First-principles data

We ran PBE on TiSn3O8 [Immm] (-3% [100] uniaxial strain) and found that its energy relative to the unstrained structure is 10.80 meV/atom and its applied uniaxial stress (σ > 0 for tension) is -9.637 GPa.
When FePtNi2 [Pmma] (biaxial ε∥ = +3%, (100) plane) is calculated with EAM (force field), the energy relative to the unstrained structure is 17.10 meV/atom and the ⟨σ∥⟩ (tension positive) is 7.605 GPa.
When ZrRuGe2Si2 [C2] (-3% [010] uniaxial strain) is calculated with PBE, the energy relative to the unstrained structure is 5.521 meV/atom and the applied uniaxial stress (σ > 0 for tension) is -3.989 GPa.
We ran PET-OMat-S (machine-learned potential) on ScGaO3 [C2/m] (biaxial ε∥ = -2.4%, (010) plane) and found that its energy relative to the unstrained structure is 12.26 meV/atom and its ⟨σ∥⟩ (tension positive) is -6.812 GPa.